First-principles data

[DFT-r2SCAN] tetragonal Sr₂IrPtN [P4/mmm]: iridium electric field gradient (Vzz) = -63.1 ×10²¹ V/m², Ir quadrupolar asymmetry parameter ηQ = 0.00
[DFT-r2SCAN] trigonal CaMgAu₂Al₂ [P3̄m1]: gold electric field gradient (Vzz) = 18.1 ×10²¹ V/m², Au quadrupolar asymmetry parameter ηQ = 0.00, absolute value of the nuclear quadrupole coupling constant of gold = 239 MHz, maximum gold nuclear quadrupole resonance (NQR) frequency = 120 MHz